1. gaseous GaHEt2⁻, doublet, anion of: diethylhydridogallium: ωB97X-D3(BJ) (remark: the ion is at best metastable) Ga-H distance (center to ligand) 1.632 Å, Ga-C distance (center to ligand) 2.039 Å, C-Ga-C angle 110 degrees, smallest C-Ga-H angle 110 degrees, largest C-Ga-H angle 112 degrees
2. the gas-phase reaction Al(N(CH3)2)2(iPr-amd) → Al(CH3CH(CH2)NC(CH3)NCH(CH3)CH3)(N(CH3)2) + HN(CH3)2, iPr-amd: N,N'-diisopropylacetamidinate: optB88-vdW//PBE0-D3(BJ) (remark: the same calculation in ωB97M-V missed its lab check on main-group barriers; the saddle lies below the separated products) activation enthalpy at 298 K (one step) 202.8 kJ/mol
3. O at an interstitial site in amorphous In-Ga oxide (In:Ga = 3:1 at. ratio), at a site where it rests at charge 0 as a peroxide ion, with O bonded to In at 2.13 Å, In at 2.32 Å, In at 2.38 Å, and O bonded to In at 2.14 Å, In at 2.15 Å, Fermi level at the conduction band minimum, against ½O2: HSE06 (remark: a learned potential made the glass; not checked against measurements, and a related check on crystals missed; one site in one model; includes a lasting rearrangement of the glass) formation energy (charge -2) -0.51 eV
4. reaction Ti(CH3)Cl3(g) + Si2H6(g) → Ti(SiH3)(CH3)Cl2(g) + SiH3Cl(g): transition-state theory with Eckart tunneling on PBE0-D3(BJ)//ωB97X-D3(BJ) (remark: not checked against measurements) log10 of the rate constant in cm³ molecule⁻¹ s⁻¹ (100 °C, high-pressure limit) -37.8, log10 of the rate constant in cm³ molecule⁻¹ s⁻¹ (200 °C, high-pressure limit) -33.0, log10 of the rate constant in cm³ molecule⁻¹ s⁻¹ (300 °C, high-pressure limit) -29.8, log10 of the rate constant in cm³ molecule⁻¹ s⁻¹ (400 °C, high-pressure limit) -27.6
5. the gas-phase reaction NiCl2(PMe3)2 → NiCl(PMe3)2 + Cl: ωB97M(2)//PBE0-D3(BJ) (remark: a ground state's spin is unsure) bond dissociation enthalpy at 298 K 352.5 kJ/mol
6. clean Ru(0001), reaction C2H5O* + H2O → EtOH + OH* at a full inhibitor layer of ethanol (bound by EtOH → C2H5O* + ½ H2; 5.7 per nm²), 1.57 nm² cell, gas at 10 Pa: transition-state theory on rev-vdW-DF2//r²SCAN+rVV10 (remark: r2SCAN+rVV10 missed its lab check on layers' densities and losses; a barrierless path may exist; includes a rearrangement of the surface; the loss may only thin the layer) log10 of the net rate per site in s⁻¹, ignoring competing reactions (150 °C) 1.7, log10 of the net rate per site in s⁻¹, ignoring competing reactions (250 °C) 2.3, log10 of the net rate per site in s⁻¹, ignoring competing reactions (350 °C) 2.3, log10 of the net rate per site in s⁻¹, ignoring competing reactions (450 °C) 2.1
7. H at an interstitial site in amorphous In-Ga oxide (In:Ga = 1:1 at. ratio), charge -1, with H bonded to In at 1.83 Å, and 2.53 Å from the nearest O: r2SCAN (remark: a learned potential made the glass; this method's wavenumbers just missed their lab check) highest harmonic wavenumber of H 1477 cm-1, Bader charge of H -0.47 e
8. the reaction cyclo[CH(SiH2)CHCHCHCH]* → (Cp)* + SiH2* on Si-terminated hexagonal MoSi2(10-11): RPBE//rev-vdW-DF2 (remark: not checked against measurements) reaction energy (each species adsorbed separately) 0.10 eV
9. α-cristobalite SiO2(101) with 4.9 Q³ silanols/nm², C atom (in C3H7Cl2HfO; bonded to 3 H and C; one of 2 alike) of the adsorbed product of the step O-HfCl3* + iPrOH → O-HfCl2(OiPr)* + HCl (earlier: HfCl4 binds at O-H and loses Cl as HCl), coverage 0.61 per nm²: PBEsol ΔSCF on r²SCAN+rVV10 geometries (remark: not checked against measurements; the product may have lower forms) core-level C 1s binding-energy shift (relative to C bonded to 3 H and C in gaseous iPrOH) -0.59 eV
10. bare Cu(111), reaction [C2H3O2]* + HfCp2Cl2 → Cl* + [C2H3O2]Hf(C5H5)2Cl* (HfCp2Cl2 = dichlorobis(cyclopentadienyl)hafnium) at a full inhibitor layer of acetic acid (bound by AcOH → C2H3O2* + ½ H2; 6.7 per nm²), less one molecule per cell,, 1.48 nm² cell, gas at 10 Pa: transition-state theory on r²SCAN+rVV10 (remark: not checked against measurements; with estimated vibrations) Arrhenius activation energy of the reaction from the adsorbed state (250 °C) 1.11 eV, log10 of the prefactor of the reaction from the adsorbed state in s⁻¹ (250 °C) 12.6, log10 of the rate constant of the reaction from the adsorbed state in s⁻¹ (250 °C) 1.9, log10 of the reverse rate constant in s⁻¹ (250 °C) -3.4, log10 of the reaction probability per collision (250 °C) -10.2
11. NiAl (Pm-3m), step along [001] on the (110) surface, unreconstructed, one layer high, from the vicinal (430) surface with terraces 14.2 Å wide, second lowest-energy edge termination in PBEsol at midway chemical potentials, whose least coordinated atom is Ni with 8 neighbours, with 0.5 fewer Al atoms per period than the crystal and its terraces would have: r²SCAN+rVV10 on rescaled PBEsol geometries (remark: such dipoles came out smaller than the few measured ones) step dipole moment per period (positive if it lowers the work function) 0.148 D
12. TiAl (#123), random substitution of titanium by aluminum, 5.9 per 100 lattice sites, or 12% of the Ti sites: r²SCAN on PBEsol geometries rough share of the projected density of states at the Fermi level (on Ti) 97 %, rough share of the projected density of states at the Fermi level (on Al) 3 %
13. reconstructed fluorinated β-Ga2O3(010) with terminal and bridging F after adsorption of 1.5 HF/nm², 1.37 nm² cell: HSE06//r²SCAN+rVV10 (remark: a rebuilt layer, which a real surface needn't reach) shift of the vacuum level from the unmodified surface (against the potential deep in the slab) -0.26 eV
14. fcc Rh Σ9 (114)[1-10] symmetrical tilt grain boundary with H impurity, one solute atom per 1.23 nm²: PBEsol (remark: only its sign in r2SCAN was checked against measurements; the fracture surfaces are metastable) Rice-Wang change in the work of separation per solute atom (negative if embrittling) (solute at its most stable site on either fracture surface) -0.65 eV
15. InGaZnO4 with an amorphous structure, O atom (bonded to 1 In and 3 Zn; 3.43 Å from the defect) at an O vacancy (charge 0; the missing O was bonded to 3 In and 1 Zn; nearest metals Zn at 1.6 Å, In at 1.6 Å, In at 2.3 Å, In at 2.5 Å and Ga at 3.6 Å): LAK on r²SCAN geometries (remark: such values missed their lab check; a learned potential made the glass) quadrupole coupling C_Q of ¹⁷O 3.05 MHz
16. gas-phase reaction HfBr4 + NH3 → HfBr3(NH2) + HBr: transition-state theory on ωB97M(2)//PBE0-D3(BJ) (remark: not checked against measurements; the barrier from the reactants' complex may be much higher) log10 of the rate per molecule in s⁻¹ under 100 Pa of the co-reactant (200 °C) -5.7, log10 of the rate per molecule in s⁻¹ under 100 Pa of the co-reactant (300 °C) -4.1, log10 of the rate per molecule in s⁻¹ under 100 Pa of the co-reactant (400 °C) -3.0
17. product complex for the gas-phase ligand-exchange reaction RhF6 + AlCl3 → RhClF5 + AlCl2F, quartet: ωB97X-D3(BJ) entropy at 298 K and 1 bar relative to the separated reactants -137.3 J/(mol K), F-Al distance (additional bond between the two reactants) 1.77 Å, F-Al Mayer bond order (additional bond between the two reactants) 0.67, total Hirshfeld charge on the first reactant's atoms -0.37 e, net spin population on the first reactant's atoms 1.98
18. C2H5* → C2H4* + H* on the Si-terminated NbSi2(10-12) surface: rev-vdW-DF2 (remark: this method missed its lab check; the barrier may be too low, as DFT didn't follow the whole path) activation barrier from the adsorbed reactant 1.44 eV
19. W(C2H5)Cl5 adsorbed on W(110): RPBE//rev-vdW-DF2 (remark: the same calculation in rev-vdW-DF2 missed its lab check; some starts fell apart, so it may be short-lived) formation energy (against W(s), CH4(g), HCl(g) and H2(g)) 0.02 eV
20. otherwise clean GaAs(001)-c(4×4)β, reaction H* → H(g) (desorption of a radical) at a surface As atom, a neighbouring As bears nothing, the dimer is the middle one of its block, 1.28 nm² cell: HSE06-D3(BJ)//r²SCAN+rVV10 (remark: not checked against measurements; includes a rearrangement of the surface; the surface rearranged as it relaxed) desorption energy 1.68 eV
21. F-terminated Si(100)-(2×1) (one F per dimer atom), Ga atom (in C4H10Ga; bonded to 2 C, and to F of the surface) of reacted GaEt3 (split into C4H10FGa (with F from the slab, with no bond to the surface) and C2H5 (on Si)), coverage 0.85 per nm²: r²SCAN on r²SCAN+rVV10 geometries (remark: other products may be lower) Bader charge of Ga (ground state) 1.45 e, Bader charge of Ga (with the core hole, counting its charge) 1.75 e, adsorbate's gain of Bader electrons with the core hole (which overstates the charge transfer) 0.20
22. isolated system of one neutral aluminum atom and one neutral osmium atom, lowest electronic state found, relative to the separate atoms: scalar-relativistic LDA (remark: not checked against measurements; lacks spin-orbit coupling, which matters here) interaction energy (1.5 Å apart) 8.932 eV, interaction energy (1.6 Å apart) 4.273 eV, interaction energy (1.8 Å apart) -1.215 eV, interaction energy (2 Å apart) -3.293 eV, interaction energy (2.2 Å apart) -3.752 eV
23. (CH3)3CNH2* → (CH3)3CNH* + H* on the Al-terminated Al3Ta(110) surface: rev-vdW-DF2 (remark: not checked against measurements) reaction energy (each species adsorbed separately) -0.11 eV
24. electron-induced heterolytic cleavage AsO2H → As(O)H⁺ + O⁻ with isomerization of the cation in the gas phase: CCSD(T)//ωB97X-D3(BJ) (remark: not checked against measurements) thermochemical threshold energy at 0 K 10.55 eV